First-principles data

Formula; Case; Theory; Remark; Result
a-SiO2 with a surface OH coverage of 4.1 per nm²; "(cyclopentadienyl)tris(dimethylamido)hafnium adsorbed on a full inhibitor layer of 1,2,4-triazole (bound by triazole + OH* → C2H2N3* + H2O; 3.4 per nm²), less one molecule per cell,, 1.45 nm² supercell"; transition-state theory on ωB97M-V//r²SCAN+rVV10; "not checked against measurements; one patch of a glass that a learned potential made; the slab has a lower form; with estimated vibrations"; "Arrhenius Ea for molecular desorption at 250 °C 0.93 eV; base-10 logarithm of the rate constant for desorption of the intact molecule in s⁻¹ at 150 °C 8.0; base-10 logarithm of the rate constant for desorption of the intact molecule in s⁻¹ at 250 °C 10.2; base-10 logarithm of the rate constant for desorption of the intact molecule in s⁻¹ at 350 °C 11.6"
amorphous Si3N4 with 4.3 NH2 and 4.3 NH per 100 Å² of surface; "(cyclopentadienyl)tris(dimethylamido)hafnium adsorbed on a full inhibitor layer of CF3COOH (bound by CF3COOH + NH2* → C2O2F3* + NH3; 3.4 per nm²), less one molecule per cell,, 1.16 nm² supercell"; transition-state theory on r²SCAN+rVV10; "not checked against measurements; one patch of a glass that a learned potential made; the slab has a lower form; with estimated vibrations"; "Arrhenius Ea for molecular desorption at 250 °C 0.92 eV; base-10 logarithm of the Arrhenius A factor for non-dissociative desorption in s⁻¹ at 250 °C 19.1; base-10 logarithm of the rate constant for desorption of the intact molecule in s⁻¹ at 150 °C 8.1; base-10 logarithm of the rate constant for desorption of the intact molecule in s⁻¹ at 250 °C 10.3; base-10 logarithm of the rate constant for desorption of the intact molecule in s⁻¹ at 350 °C 11.7"
pristine (100) surface of TiN; "HfCl4 adsorbed on a full inhibitor layer of aniline (bound by aniline → C6H6N* + ½ H2; 4.5 per nm²), less one molecule per cell,, 1.78 nm² supercell"; transition-state theory on rev-vdW-DF2//r²SCAN+rVV10; "not checked against measurements; with estimated vibrations"; "Arrhenius Ea for molecular desorption at 250 °C 0.42 eV; base-10 logarithm of the rate constant for desorption of the intact molecule in s⁻¹ at 150 °C 11.9; base-10 logarithm of the rate constant for desorption of the intact molecule in s⁻¹ at 250 °C 12.9"
hydroxylated monoclinic ZrO2(-111) facet bearing 4.5 bridging OH groups per square nanometer; "tricarbonyl(trimethylenemethane)ruthenium adsorbed on a full inhibitor layer of butylphosphonic acid (bound by BuPO3H2 + OH* → PC4H10O3* + H2O; 4.5 per nm²), less one molecule per cell,, 1.33 nm² supercell"; transition-state theory on r²SCAN+rVV10; "not checked against measurements; the reference layer relaxed to a lower form; with estimated vibrations"; "Arrhenius Ea for molecular desorption at 250 °C 0.48 eV; base-10 logarithm of the Arrhenius A factor for non-dissociative desorption in s⁻¹ at 250 °C 17.6; base-10 logarithm of the rate constant for desorption of the intact molecule in s⁻¹ at 150 °C 11.8; base-10 logarithm of the rate constant for desorption of the intact molecule in s⁻¹ at 250 °C 12.9"
clean ruthenium (0001) surface; "bis(diethylamino)silane adsorbed on a full inhibitor layer of aniline (bound by aniline → C6H6N* + ½ H2; 1.9 per nm²), 1.57 nm² supercell"; transition-state theory on rev-vdW-DF2//r²SCAN+rVV10; "not checked against measurements; with estimated vibrations"; "Arrhenius Ea for molecular desorption at 250 °C 1.95 eV; base-10 logarithm of the rate constant for desorption of the intact molecule in s⁻¹ at 150 °C -2.7; base-10 logarithm of the rate constant for desorption of the intact molecule in s⁻¹ at 250 °C 1.7; base-10 logarithm of the rate constant for desorption of the intact molecule in s⁻¹ at 350 °C 4.7"
clean tungsten (110) surface; "tricarbonyl(trimethylenemethane)ruthenium adsorbed on a full inhibitor layer of 3-hexyne (bound by hexyne → C6H9* + ½ H2; 3.4 per nm²), less one molecule per cell,, 1.48 nm² supercell"; transition-state theory on rev-vdW-DF2//r²SCAN+rVV10; "not checked against measurements; with estimated vibrations"; "Arrhenius Ea for molecular desorption at 250 °C 0.98 eV; base-10 logarithm of the rate constant for desorption of the intact molecule in s⁻¹ at 150 °C 8.6; base-10 logarithm of the rate constant for desorption of the intact molecule in s⁻¹ at 250 °C 10.8; base-10 logarithm of the rate constant for desorption of the intact molecule in s⁻¹ at 350 °C 12.3"
bare Cu(111); "MoCl5 adsorbed on a full inhibitor layer of acetylacetone (enol) (bound by Hacac → C5H7O2* + ½ H2; 2.7 per nm²), 1.48 nm² cell"; transition-state theory on optB88-vdW//r²SCAN+rVV10; "not checked against measurements; the inhibitors move aside, over an unknown barrier; with estimated vibrations"; "Arrhenius Ea for molecular desorption at 400 °C 3.02 eV; base-10 logarithm of the rate constant for desorption of the intact molecule in s⁻¹ at 250 °C -11.5; base-10 logarithm of the rate constant for desorption of the intact molecule in s⁻¹ at 400 °C -5.0; base-10 logarithm of the rate constant for desorption of the intact molecule in s⁻¹ at 550 °C -0.8"
clean molybdenum (110) surface; "MoCl5 adsorbed on a full inhibitor layer of ethanethiol (bound by EtSH → C2H5S* + ½ H2; 5.9 per nm²), 1.54 nm² supercell"; transition-state theory on optB88-vdW//r²SCAN+rVV10; "not checked against measurements; each molecule is taken to wait as the bound ion; the adsorbed precursor is ionized, so this holds only at about one per cell; with estimated vibrations"; "Arrhenius Ea for molecular desorption at 400 °C 2.21 eV; base-10 logarithm of the rate constant for desorption of the intact molecule in s⁻¹ at 250 °C -4.5; base-10 logarithm of the rate constant for desorption of the intact molecule in s⁻¹ at 400 °C 0.3; base-10 logarithm of the rate constant for desorption of the intact molecule in s⁻¹ at 550 °C 3.3"
a-HfO2 with a surface OH coverage of 6.7 per nm²; "MoCl5 adsorbed on a full inhibitor layer of butanethiol (bound by BuSH + OH* → C4H9S* + H2O; 3.3 per nm²), 1.19 nm² supercell"; transition-state theory on r²SCAN+rVV10; "not checked against measurements; one patch of a glass that a learned potential made; with estimated vibrations"; "Arrhenius Ea for molecular desorption at 400 °C 1.57 eV; base-10 logarithm of the Arrhenius A factor for non-dissociative desorption in s⁻¹ at 400 °C 19.1; base-10 logarithm of the rate constant for desorption of the intact molecule in s⁻¹ at 250 °C 3.9; base-10 logarithm of the rate constant for desorption of the intact molecule in s⁻¹ at 400 °C 7.3; base-10 logarithm of the rate constant for desorption of the intact molecule in s⁻¹ at 550 °C 9.4"
a-Al2O3 with a surface OH coverage of 7.2 per nm²; GeH4 adsorbed, 1.11 nm² supercell; transition-state theory on rev-vdW-DF2//r²SCAN+rVV10; "not checked against measurements; includes a surface proton's move; one patch of a glass that a learned potential made; the slab has a lower form"; "Arrhenius Ea for molecular desorption at 250 °C 0.20 eV; base-10 logarithm of the rate constant for desorption of the intact molecule in s⁻¹ at 150 °C 12.1; base-10 logarithm of the rate constant for desorption of the intact molecule in s⁻¹ at 250 °C 12.6; base-10 logarithm of the rate constant for desorption of the intact molecule in s⁻¹ at 350 °C 12.8; base-10 logarithm of the rate constant for desorption of the intact molecule in s⁻¹ at 450 °C 13.0"